Computed values

formula, case, functional, remark, result
amorphous In-Ga-Zn-O (In:Ga:Zn = 2:3:1), "O atom (bonded to 1 In, 2 Ga and 1 Zn at 1.85 to 2.29 Å), defect-free, quenched sample 2", r2SCAN with semicore states, such values missed their lab check; a learned potential made the glass, ¹⁷O quadrupole coupling C_Q (eQV_zz/h) -2.41 MHz
gas-phase TS connecting the reactants Si(OCH₃)₃(CH₂CH₂CH₃) and SiF(OSiH₃)₃ with the products SiF(OCH₃)₂(CH₂CH₂CH₃) and Si(OCH₃)(OSiH₃)₃, singlet path; second reactant: a molecular model of a fluoride; surface modeled: silica, ωB97X-D3(BJ), -, Si···O separation in the bond undergoing cleavage 1.93 Å; order of the breaking silicon-oxygen bond from Mayer analysis 0.50; Si···F separation in the bond undergoing cleavage 2.24 Å; order of the breaking silicon-fluorine bond from Mayer analysis 0.23; incipient Si–F bond distance 1.77 Å; Mayer bond index for the forming Si-F bond 0.71
"ZrO₂(1̄11) (monoclinic, hydroxylated, bridging OH at 4.5 nm⁻²)", "surface Zr atom (bonded to 6 O, and to O of the adsorbate; 1.6 Å below the adsorbate-free surface's top heavy atom) beside the adsorbed product of the step O-Hf(C5H5)(NMe2)2* + H2O → O-Hf(C5H5)(NMe2)(OH)* + HNMe2 (earlier: HfCp(NMe2)3 binds at O-H and loses NMe2 as HNMe2), coverage 0.75 per nm²", HSE06 ΔSCF on r2SCAN+rVV10 geometries, "its lab check passed, but had no case like this; its calibration, in a metal, may not carry over; the product may have lower forms; less sure for a transition metal in a compound", Zr 3d5/2 XPS peak position on a binding-energy scale zeroed at the adsorbate-free surface's vacuum level and calibrated with one measured line 186.14 eV
the gas-phase reaction Bi(iBu)3 → Bi(iBu)2 + iBu, -, ωB97M-V//PBE0-D3(BJ), not checked against measurements, bond dissociation energy at 298 K (as an enthalpy) 203.8 kJ/mol; Gibbs free energy of reaction at 298 K and 1 bar 143 kJ/mol; Gibbs free energy of reaction at 500 K and 1 bar 99 kJ/mol; Gibbs free energy of reaction at 700 K and 1 bar 55 kJ/mol
dissociation of Si₂H₆* into SiH₃SiH₂* and H* on the Si-terminated C54 TiSi₂(111) surface precovered with 10.3 Cl atoms/nm², 1.36 nm² cell, RPBE//rev-vdW-DF2, "the layer has a lower arrangement that the search missed; the barrier may be too high, as the path starts above the reactants' lowest state; the surface itself rearranges; counts from the reactant's rearranged layer; the top may be too high, as its layer is in a higher form than the reactant's; may include a further rebuilding of the surface; it binds differently on the clean surface", "ΔEa,app (covered − clean), with gas-phase reference states 2.35 eV"
H-terminated GaP(001)-(2×2), "reaction Al(CH3)3(g) + H* → Al(CH3)2* + CH4(g) (exchange with a surface group; the molecule's C atom bonds to the surface group's H atom, and the rest of the molecule stays on the surface) at a surface P atom, one H on each dimer, 1.18 nm² cell", r2SCAN+rVV10, -, "zero-point vibrational contribution to the activation energy out of the adsorbed precursor state -0.05 eV; difference in zero-point energy between the transition state and the separated reactants -0.01 eV; ΔE_ZPE of adsorption, prior to reaction 0.05 eV; zero-point vibrational energy (ZPVE) correction to the reaction energy between separated reactants and separated products 0.08 eV"
amorphous In-Ga-Zn-O (In:Ga:Zn = 10:1:1), "O atom (bonded to 4 In; 3.24 Å from the defect) at an O vacancy holding one H (charge -1; as H on metal; the missing O was bonded to 3 In; nearest metals In at 2.1 Å, In at 2.2 Å, In at 2.3 Å, In at 2.6 Å and In at 3.6 Å)", HSE06 on r2SCAN geometries, "such values missed their lab check; a learned potential made the glass; it may ionize in a larger cell; metals trap two of the electrons, and in HSE06 such forms are almost never as stable as charge +1", ¹⁷O quadrupole coupling C_Q (eQV_zz/h) -2.87 MHz
rutile TiO₂/HfO₂ (110) superlattice, "3 and 1 cation planes in turn, stress-free, space group Pm", DD-PBE0 on r2SCAN+rVV10 geometries, not checked against measurements; the rutile cell can't hold a distortion that may lower it, computed energy gap 3.54 eV
unsupported (1̄11) nanosheet comprising 5 cationic layers of m-Hf₀.₅Zr₀.₅O₂ (P21/c), "Hf and Zr in alternate planes, with 3 H2O taken up on each face per 44 Å² cell", r2SCAN+rVV10, not checked against measurements, ⟨M–O⟩ bond length of 3-coordinated surface O atoms 2.12 Å; average Bader charge on surface O atoms bonded to 3 cations -1.32 e; ⟨M–O⟩ bond length of 4-coordinated surface O atoms 2.18 Å; average Bader charge on surface O atoms bonded to 4 cations -1.35 e; mean OH–cation bond distance for surface OH with 1 cation neighbour 2.21 Å; net Bader charge averaged over surface OH units each bonded to 1 metal ion -0.70 e
amorphous In-Ga-Zn-O (In:Ga:Zn = 5:1:3), "O atom (bonded to 2 In and 2 Zn; 3.88 Å from the defect) at interstitial H (charge -1; as a hydroxyl; nearest metals Zn at 2.4 Å, Zn at 2.4 Å, In at 2.7 Å, In at 2.7 Å and Ga at 2.7 Å)", r²SCAN, "such values missed their lab check; a learned potential made the glass; it may ionize in a larger cell; metals trap two of the electrons, and in HSE06 such forms are almost never as stable as charge +1", ¹⁷O quadrupole coupling C_Q (eQV_zz/h) -2.21 MHz; electric-field-gradient (EFG) asymmetry η 0.62
the gas-phase dissociation SiH2(OSiMe3)⁻ → SiH2⁻ + OSiMe3, -, ωB97M-V//ωB97X-D3(BJ), not checked against measurements, reaction energy for dissociation at 0 K 4.78 eV
gas-phase reaction Ge(allyl)Cl3 → GeCl3 + allyl, -, r2SCAN-D4//PBE0-D3(BJ), not checked against measurements, bond dissociation energy at 298 K (as an enthalpy) 226.3 kJ/mol
"(Al + F)-doped rutile TiO₂ (8-f.u. cell, 1 Ti replaced with Al, 1 O replaced with F)", "lowest arrangement found, (001) film at 0% biaxial strain, space group Cm, the ideal rutile cell's axes a ≤ b", r2SCAN+rVV10, not checked against measurements, lattice parameter along the a axis 4.571 Å; lattice parameter b 4.571 Å; lattice parameter c 2.943 Å; cell volume divided by the number of formula units 30.74 Å^3; maximum lattice angle deviation from 90° 0.9 degrees
"CH₃NH* ⟶ CH₃N* + H* at the Si-terminated (011) facet of RhSi (MnP structure type, lattice constants b < a < c)", -, harmonic transition-state theory on optB88-vdW//rev-vdW-DF2, the same calculation in rev-vdW-DF2 missed its lab check on barriers, "log10(kf/s⁻¹) at 200 °C -4.1; log10(kf/s⁻¹) at 300 °C -1.3; log10(kf/s⁻¹) at 400 °C 0.8; log10 of the reverse rate coefficient in s⁻¹ per surface site at 300 °C, for unit coverages of the reacting species 8.1"
amorphous InGaZnO4 of low density (5.24 g/cm³), "Ga atom (bonded to 4 O; 3.96 Å from the defect) at interstitial H (charge -1; as H on metal; nearest metals In at 1.9 Å, In at 2.1 Å, Ga at 3.1 Å, Zn at 3.3 Å and Zn at 3.5 Å)", r²SCAN, such values missed their lab check; a learned potential made the glass; usually not the lowest form at this charge, ⁷¹Ga quadrupole coupling constant (C_Q) -13.2 MHz; electric-field-gradient (EFG) asymmetry η 0.69
alpha-GeTe, "iodine dopant on a tellurium site (I_{Te}), in the growth that favours it most, with chemical potentials relative to the elements of -1.06 eV for I and -0.08 eV for Te", r2SCAN+rVV10 with HSE06 band edges + a hydrogenic model with r2SCAN's band mass, not checked against measurements, energy of formation for net charge 0 with the electron chemical potential at the VBM 1.89 eV